Computed values

formula, system, functional, remark, ΔETS (vs. separated reactants) [eV], activation energy from the adsorbed state [eV]
methylated amorphous SiO₂ with 2.8 Si-CH₃/nm² and 1.4 OH/nm² (model of SiOCH), "reaction [CHO2]* + Ru(tmm)(CO)3 → [CHO2]Ru(tmm)(CO)2* + CO (Ru(tmm)(CO)3 = tricarbonyl(trimethylenemethane)ruthenium) at a full inhibitor layer of HCOOH (bound by HCOOH + OH* → CHO2* + H2O; 1.4 per nm²), less one molecule per cell,, 1.45 nm² cell", r2SCAN+rVV10, "not checked against measurements; from a constrained structure, not a true saddle; one patch of a glass that a learned potential made; the slab may have a lower form", 1.42, 1.96